DFT results

formula  symmetry  system  functional  result
Sn6GeSi3  R3m  +3% biaxial strain in the (0001) plane, other dimensions held  DFT (r2SCAN)  E(ε) − E(0) 19.17 meV per atom; average in-plane stress (tensile positive) 3.394 GPa
Sr3PbSn2O9  P-3m1  -  SG4  calculated minimum vertical band gap 0.612 eV